DFT results

Calculations on MgUB2O7 (space group Pbcm) (at T = 300 K) with DFT (r2SCAN) yield a four phonon percent of heat carrying phonons scattering of 9 and a tunnelling percent of conductivity of 10. With DFT (r2SCAN), we obtain for CuAlGeS4 (space group I-4) a rms displacement along one axis at 0 K (Cu) of 0.052 Å, a rms displacement along one axis at 0 K (Al) of 0.052 Å, a rms displacement along one axis at 0 K (Ge) of 0.041 Å and a rms displacement along one axis at 0 K (S) of 0.051 Å. Calculations on Na4HgSe3 (space group Cc) with r²SCAN+rVV10 yield a field gradient Vzz (Hg) of 58.9 ×10²¹ V/m², a field gradient's asymmetry (Hg) of 0.29, a quadrupole coupling size (Hg) of 551 MHz and a highest NQR line (Hg) of 279 MHz. With r²SCAN with HSE06 band edges, we obtain for Te-site Sb (Sb_Te) in beta-lead(II) tellurite (defect formation energy minimized over growth conditions) a formation energy with Fermi level at valence band top (charge +2) of -0.10 eV and a formation energy with Fermi level at valence band top (charge +1) of -0.07 eV. Calculations on AcNiIrO6 (space group P312) with r²SCAN+U yield a hole mass (in the ab plane) of 13 m_e and a hole mass (along c) of 4.3 m_e. With r²SCAN + SOC, we obtain for Mg2FeSbO6 (space group R3) an orbital moments (spins along [−0.02 1 0.03], Fe) of 0.015 μB and an orbital moments (spins along [1 0.46 0.27], Fe) of 0.015 μB. Calculations on Y3Rh9Sn3Si2 (space group P-62m) with HSE06 + SOC yield a undoped Seebeck coefficient with scattering by density of states (300 K) of 0 μV/K, a undoped Seebeck coefficient with scattering by density of states (600 K) of 1 μV/K and a undoped Seebeck coefficient with scattering by density of states (900 K) of 2 μV/K. With DFT (r2SCAN), we obtain for TiNb2Au (space group P4/mmm) a field gradient Vzz (Au) of -4.93 ×10²¹ V/m², a field gradient's asymmetry (Au) of 0.00, a quadrupole coupling size (Au) of 65.2 MHz and a highest NQR line (Au) of 32.6 MHz. Calculations on the 197Au Mössbauer spectrum of CaAu2F12 (space group P-4m2) with r²SCAN+rVV10 yield a quadrupole splitting (Au) of -1.39 mm/s, a field gradient Vzz (Au) of -13.1 ×10²¹ V/m² and a field gradient's asymmetry (Au) of 0.06. With DFT (r2SCAN), we obtain for Ir2AuSi4 (space group R-3m) a quadrupole coupling size (Au) of 422 MHz and a highest NQR line (Au) of 211 MHz. Calculations on the 197Au Mössbauer spectrum of Ca2YAu2 (space group P4/mbm) with DFT (r2SCAN) yield a quadrupole splitting (Au) of -0.97 mm/s, a field gradient Vzz (Au) of -8.48 ×10²¹ V/m² and a field gradient's asymmetry (Au) of 0.69. Calculations on Ni3Tl2S2 (space group R-3m) with r²SCAN + SOC yield an orbital moments (spins along c, Ni) of 0.019 μB and an orbital moments (spins along a, Ni) of 0.015 μB.